At the HSE06 + transition-state theory with a kT/h prefactor level, an O vacancy near the interface of SiO2 on Si0.75Ge0.25(001) strained to Si (5.7 Å into the amorphous SiO2 from interface 1, total charge 0, reaction: Si-Si + HCl → Si-Cl + H-Si) (remark: one path at one site in one model; an end point may not be fully relaxed; may include a change elsewhere in the stack; more than one step, with one saddle converged; not checked against measurements) shows a log10 of the zero-point-corrected reverse rate per second (at 125 °C) of -21.3 and a log10 of the zero-point-corrected reverse rate per second (at 400 °C) of -7.1.
According to r2SCAN+rVV10 + transition-state theory with a kT/h prefactor, an N dangling bond (backed by two Si) near the interface of Si3N4 on the polar faces of GaN (3.3 Å into the amorphous Si3N4 from interface 1, the Ga face, (0001), of GaN against Si3N4, total charge 0, reaction: N• + H2 → N-H + H) (remark: one path at one site in one model; not checked against measurements) has a log10 of the zero-point-corrected reverse rate per second (at 125 °C) of 5.2 and a log10 of the zero-point-corrected reverse rate per second (at 400 °C) of 8.6.
At the HISS + transition-state theory with a kT/h prefactor level, a Si dangling bond (backed by three Si, a centre of the Pb family) near the interface of SiO₂ on (001)-oriented Si (0.9 Å into the Si from interface 1, total charge 0, reaction: Si-F + H2O → Si-OH + HF) (remark: one path at one site in one model; the products have a lower arrangement; not checked against measurements) shows a log10 of the zero-point-corrected reverse rate per second (at 125 °C) of 2.2 and a log10 of the zero-point-corrected reverse rate per second (at 400 °C) of 6.8.
According to LC-ωPBE + transition-state theory with a kT/h prefactor, a Si dangling bond back-bonded to three Si atoms near the HfO₂/Si(001) interface (0.6 Å into the Si from interface 1, the upper (001) face of Si against HfO2, total charge 0, reaction: Si• + HCl → Si-Cl + H) (remark: one path at one site in one model; the bonds that change differ from those named; the released atom ends up bonded, not free; not checked against measurements) has a log10 of the zero-point-corrected reverse rate per second (at 125 °C) of -7.7 and a log10 of the zero-point-corrected reverse rate per second (at 400 °C) of 1.0.